Simulation summary

Compound & Symmetry & System & Method & Remark & Isotropic ¹⁷⁷Hf hyperfine coupling a [MHz] & Axial ¹⁷⁷Hf hyperfine coupling b (A∥ = a + 2b) [MHz] \\
\hline
monoclinic HfO$_{2}$ & P2$_{1}$/c, no. 14 & La–In complex (La$_\text{Hf}$–In$_\text{Hf}$), charge -1, spin 1/2, about C1 symmetry, nucleus: Hf with 7 O at 2.05 to 2.21 Å, 2.18 Å from the atom with the most spin & PBEsol on HSE06 geometries & this charge is never the stable one; the isotropic part lacks core polarization & -7.92 & -0.36 \\